Calculated properties

Task: estimate the DFT (PBE) result for a nanosheet of NbS2 (strained -3% along both in-plane axes).
Answer: density of states within about 0.2 eV of the Fermi level 0.615 states/eV per atom

Task: estimate the DFT-LDA result for AlCoW (P3_112, no. 151).
Answer: density of states within about 0.2 eV of the Fermi level 0.697 states/eV per atom

Q: What does r2SCAN meta-GGA give for a nanosheet of SnTaSe4?
A: The density of states within about 0.2 eV of the Fermi level is 0.423 states/eV per atom.

Task: estimate the DFT (PBEsol) result for NbTa2N3 (P-6, no. 174) (biaxial ε_∥ = +1%, (10-10) plane) (remark: doubtful).
Answer: density of states within about 0.2 eV of the Fermi level 0.110 states/eV per atom

Q: What does DFT (PBEsol) give for TiCrC2 (R-3m)?
A: The density of states within about 0.2 eV of the Fermi level is 0.473 states/eV per atom and the mean Fermi velocity is 2.914 10⁵ m/s.

Q: What does DFT (PBE) give for 3C-RuBaO3 (pressure: 2 GPa)?
A: The density of states within about 0.2 eV of the Fermi level is 0.601 states/eV per atom, the spin polarisation near the Fermi level is 1.12 % and the largest spin moment on one atom is 0.825 μB.

Q: What does PW91 give for B2 MgAg (Pm-3m)?
A: The density of states within about 0.2 eV of the Fermi level is 0.289 states/eV per atom, the mean Fermi velocity is 13.03 10⁵ m/s, the shear modulus (Hill average) is 30.80 GPa, the Young's modulus (Hill average) is 80.10 GPa, the elastic constant C11 is 85.52 GPa and the Drude plasma energy (mean over directions) is 8.505 eV.
Experimentally, it has a C11 of 85 GPa.

Q: What does DFT (PBE) give for Al2AsN (P-4m2, no. 115)?
A: The density of states within about 0.2 eV of the Fermi level is 0.227 states/eV per atom and the mean Fermi velocity is 4.756 10⁵ m/s.